First-principles data

compound, space group, case, theory, remark, result
Ir2Ni, "P-3m1, trigonal", -, DFT (PBE), -, a 2.700 Å; c-axis lattice parameter 6.404 Å; calculated density 18.20 g/cm³; avg. NN distance r_NN 2.599 Å; min. internuclear distance 2.599 Å
As5Ga4In2P, "Pm, monoclinic", -, DFT (PBE), -, a 7.183 Å; lattice parameter b 4.141 Å; c-axis lattice parameter 10.13 Å; calculated density 5.035 g/cm³; avg. NN distance r_NN 2.482 Å; conventional unit cell angle β 90.09 °
BaSnGe2, Cmcm, -, DFT-LDA, -, a 6.953 Å; lattice parameter b 11.72 Å; c-axis lattice parameter 5.051 Å; calculated density 6.475 g/cm³; avg. NN distance r_NN 2.870 Å; min. internuclear distance 2.639 Å
trigonal Te, -, "substitutional Se atom (Se_Te), 1 out of 27", PBE+D3(BJ), "doubtful: the k-mesh, or the interpolation on it, may be too coarse", "a 4.331 Å; c-axis lattice parameter 6.020 Å; doped-site bond distance d_avg, averaged over the 2 nearest neighbours 2.676 Å; change in average atomic volume -0.712 %"